Computed values

## Cd3AlGaSnO8 (space group Cm), -1% biaxial strain in the (010) plane
SCAN results
electron band mass: 0.21 mₑ

## chalcopyrite LiGaTe2
r2SCAN results
remark: doubtful
electron band mass: 0.54 mₑ

## Ga2AlAs3 (space group P3m1), on the lattice of Ga2AlP3
PBEsol results
electron band mass: 0.31 mₑ

## HfZrGeSiO8 (space group P-1, No. 2)
PBE results
electron band mass: 0.44 mₑ

## Pb2SnTiO6 (space group P2_1/c, No. 14)
PBEsol results
remark: doubtful
electron band mass: 0.69 mₑ

## PbSe2O5 (space group P2_1/c, No. 14), uniaxial [010] strain of -0.5%
r2SCAN results
electron band mass: 1.66 mₑ

## ordered Sc0.5Al0.5N (space group P-4m2, No. 115)
PBE results
electron band mass: 0.64 mₑ

## paraelectric hexagonal YGaO3
r2SCAN results
electron band mass: 0.37 mₑ

## wurtzite AlN, ε_biax = -1.6% in the (10-10) plane
PBEsol results
electron band mass: 0.31 mₑ

## SnO2 (space group P6_222, No. 180)
r2SCAN results
electron band mass: 0.36 mₑ
experiment: SnO2 (rutile, P42/mnm): electron mass 0.24 m_e

## Sr2SnGeF8 (space group P4mm, No. 99), constrained to the Ba2SnGeF8 lattice
vdW-DF-C09 results
electron band mass: 0.85 mₑ

## ScGe2SbTe5 (space group P3m1, No. 156)
LDA results
electron band mass: 0.26 mₑ

## MnTi2PbO6 (space group R3, No. 146)
PBEsol results
remark: doubtful
electron band mass: 2.42 mₑ

## Ge8SSe4Te3 (space group Pm, No. 6), uniaxial ε_[010] = +4.5%, ε_⊥ = 0
LDA results
electron band mass: 0.36 mₑ

## Cd4Mg3SeTe6 (space group R3m, No. 160)
PBE results
electron band mass: 0.12 mₑ

## ordered GaTe0.75S0.25 (space group P3m1, No. 156)
MS2 results
remark: doubtful
electron band mass: 0.18 mₑ